DFT results

Task: estimate the LDA result for Ni$_{10}$Al$_2$SeS$_3$ [Amm2].
Answer: density of states within about 0.4 eV of the Fermi level 0.565 states/eV per atom

Q: What does mTASK give for a neutral Ir vacancy in Sc4Ir2Pt [R-3m] (28-atom cell)?
A: The density of states within about 0.4 eV of the Fermi level is 0.449 states/eV per atom.

Q: What does r2SCAN give for magnesium ruthenium boride (MgRu$_2$B$_2$) [P4/mbm]?
A: The density of states within about 0.4 eV of the Fermi level is 0.365 states/eV per atom.

Task: estimate the OFR2 result for Ag$_8$Cu$_8$PO$_{11}$ [C222].
Answer: density of states within about 0.4 eV of the Fermi level 0.323 states/eV per atom

Q: What does LDA give for HfZr2Ti5N8 [R3m]?
A: The density of states within about 0.4 eV of the Fermi level is 0.396 states/eV per atom.

Q: What does PBEsol give for a neutral Sc monovacancy (site 1 of 3) in Sc$_3$PTe [P$\bar{1}$] (supercell size: 30 atoms)?
A: The density of states within about 0.4 eV of the Fermi level is 0.789 states/eV per atom.

Task: estimate the PBEsol result for a substitutional Mo impurity at the Fe site (4-fold site) in Fe$_3$O$_4$ (iron(II,III) oxide) [Fd$\bar{3}$m] (1 out of 12).
Answer: density of states within about 0.4 eV of the Fermi level 0.735 states/eV per atom, spin polarisation near the Fermi level -48.70 %, net spin moment of the cell 47.71 μB and largest spin moment on one atom 3.638 μB

Q: What does rev-vdW-DF2 give for a neutral Se monovacancy (site 1 of 5) in HfPd$_4$Te$_5$Se$_5$ [P3m1] (supercell size: 45 atoms)?
A: The density of states within about 0.4 eV of the Fermi level is 0.465 states/eV per atom.

Q: What does r2SCAN+SOC give for Ag substituting for Mg (12-fold site) in Mg9LaGa3 [P-1] (1 in 18)?
A: The density of states within about 0.4 eV of the Fermi level is 0.357 states/eV per atom.

Q: What does LDA give for Sr$_4$Ir$_2$NiPtGa$_8$ [Cm]?
A: The density of states within about 0.4 eV of the Fermi level is 0.490 states/eV per atom.

Q: What does r2SCAN give for a substitutional Pb impurity at the Sn site (4-fold site) in intermetallic Ca$_2$Rh$_4$GaSn$_3$ [C222] (1 out of 9)?
A: The density of states within about 0.4 eV of the Fermi level is 0.470 states/eV per atom.

Q: What does vdW-DF give for a substitutional Ga impurity at the Zn site in intermetallic MgSc$_2$Zn [Fm$\bar{3}$m] (1 out of 8)?
A: The density of states within about 0.4 eV of the Fermi level is 0.941 states/eV per atom.

Q: What does PBEsol give for a substitutional Hf impurity at the Zr site (site 1 of 3) in zirconium molybdenum aluminum nitride (Zr$_3$MoAl$_2$N$_2$) [P3m1] (1 out of 12)?
A: The density of states within about 0.4 eV of the Fermi level is 0.429 states/eV per atom.

Task: estimate the BEEF-vdW result for tantalum cobalt telluride (TaCoTe$_2$) [P2$_1$/c].
Answer: density of states within about 0.4 eV of the Fermi level 0.723 states/eV per atom

Task: estimate the SCAN result for intermetallic Be$_{17}$Ta$_2$ [R$\bar{3}$m].
Answer: density of states within about 0.4 eV of the Fermi level 0.169 states/eV per atom

Task: estimate the OFR2 result for Ni5SiAs [P4/mmm].
Answer: density of states within about 0.4 eV of the Fermi level 0.536 states/eV per atom

Task: estimate the PBEsol result for a neutral Hf vacancy (site 2 of 2) in Hf3TaFe4 [P4/mmm] (32-atom cell).
Answer: density of states within about 0.4 eV of the Fermi level 0.605 states/eV per atom and largest spin moment on one atom 0.465 μB

Task: estimate the r2SCAN+SOC result for a neutral C-on-N antisite (site 2 of 3) in Hf5ZrC3N3 [P3m1] (36-atom cell).
Answer: density of states within about 0.4 eV of the Fermi level 0.200 states/eV per atom

Q: What does rMS-RPBEl give for a substitutional Cl impurity at the N site (site 2 of 3) in Ti$_8$N$_4$O [P$\bar{4}$m2] (1 out of 8)?
A: The density of states within about 0.4 eV of the Fermi level is 0.613 states/eV per atom.

Task: estimate the r2SCAN+D3(BJ)-ATM result for a substitutional Sb impurity at the Si site (site 1 of 3) in calcium platinum zinc silicide (Ca$_2$Pt$_3$ZnSi$_4$) [C222] (1 out of 12).
Answer: density of states within about 0.4 eV of the Fermi level 0.359 states/eV per atom

Q: What does SOGGA give for a neutral As monovacancy in NpAsSe [P4/nmm] (supercell size: 24 atoms)?
A: The density of states within about 0.4 eV of the Fermi level is 1.993 states/eV per atom, the spin polarisation near the Fermi level is 90.28 % and the largest spin moment on one atom is 3.649 μB.

Q: What does LDA (VWN) give for a neutral Ni-on-Pt antisite in Fe3PtNi4 [I4/mmm] (32-atom cell)?
A: The density of states within about 0.4 eV of the Fermi level is 0.936 states/eV per atom, the spin polarisation near the Fermi level is -55.82 %, the net spin moment of the cell is 45.55 μB and the largest spin moment on one atom is 2.790 μB.

Task: estimate the HSE06 result for Ga substituting for Zn in Sr4Zn [I4/mmm] (1 in 5).
Answer: density of states within about 0.4 eV of the Fermi level 0.887 states/eV per atom

Task: estimate the PBEsol result for a neutral Pd monovacancy in calcium palladium nickel boride (CaPdNi$_3$B) [P6/mmm] (supercell size: 36 atoms).
Answer: density of states within about 0.4 eV of the Fermi level 0.563 states/eV per atom

Task: estimate the r2SCAN result for a substitutional Bi impurity at the Ti site in titanium oxide (Ti$_6$O) [C2/m] (1 out of 24).
Answer: density of states within about 0.4 eV of the Fermi level 0.892 states/eV per atom

Task: estimate the r2SCAN result for intermetallic CrPd$_6$Zn [Pmmm].
Answer: density of states within about 0.4 eV of the Fermi level 0.909 states/eV per atom and largest spin moment on one atom 3.448 μB

Q: What does r2SCAN give for intermetallic Sr$_2$Pt$_4$Zn$_3$In [P$\bar{4}$m2]?
A: The density of states within about 0.4 eV of the Fermi level is 0.327 states/eV per atom.

Task: estimate the r2SCAN result for a substitutional Mg impurity at the Ca site in calcium iridium aluminum silicide (CaIrAl$_4$Si$_2$) [P4/mmm] (1 out of 4).
Answer: density of states within about 0.4 eV of the Fermi level 0.199 states/eV per atom

Task: estimate the MVS result for a substitutional Nb impurity at the Sr site in cubic perovskite strontium ferrate(IV) (1 out of 8).
Answer: density of states within about 0.4 eV of the Fermi level 0.151 states/eV per atom, net spin moment of the cell 34.97 μB and largest spin moment on one atom 3.802 μB

Q: What does r2SCAN give for iridium germanide (IrGe$_4$) [P3$_1$21]?
A: The density of states within about 0.4 eV of the Fermi level is 0.206 states/eV per atom.

Task: estimate the r2SCAN result for a substitutional Hf impurity at the Ti site in intermetallic TiTaCo$_3$Cu [R3m] (1 out of 4).
Answer: density of states within about 0.4 eV of the Fermi level 1.212 states/eV per atom

Q: What does PBEsol give for a neutral Au-on-Al antisite defect (site 1 of 4) in calcium gold aluminum silicide (CaAu$_4$Al$_8$Si) [P4mm] (supercell size: 28 atoms)?
A: The density of states within about 0.4 eV of the Fermi level is 0.287 states/eV per atom.